Calculated properties

1. monoclinic Sr3Al2Ge4 (C2/m), (100) face: r²SCAN surface energy σ 0.71 J/m^2
2. CuNi4Se8 (F-43m), (100) surface: r²SCAN surface energy σ 0.33 J/m^2
3. monoclinic Cu2MgSiSe2S2 (C2), (10-1) face: r²SCAN surface energy σ 0.57 J/m^2
4. 2H-CdI2, (01-12) face: r2SCAN+rVV10 surface energy σ 0.20 J/m^2
5. orthorhombic NbIBr2Cl (Immm), (031) face: r2SCAN+rVV10 surface energy σ 0.13 J/m^2
6. cubic TiW7 (Im-3m), (110) face: r²SCAN surface energy σ 3.37 J/m^2
7. Ho3GaS6 (Cmc21), (131) surface: r2SCAN+rVV10 surface energy σ 0.86 J/m^2
8. monoclinic Sc2Zr2O7 (C2/m), (111) face: r²SCAN surface energy σ 0.96 J/m^2
9. full-Heusler Co2ZrSn, (111) face: r²SCAN surface energy σ 2.20 J/m^2
10. monoclinic Ti2VO5 (C2/c), (310) face: r2SCAN+U surface energy σ 1.30 J/m^2
11. tetragonal Cu2GaBSe4 (I-4), (121) face: r²SCAN (remark: may be polar) surface energy σ 0.56 J/m^2
12. ScWC2 (I41/amd), (001) surface: r²SCAN surface energy σ 1.31 J/m^2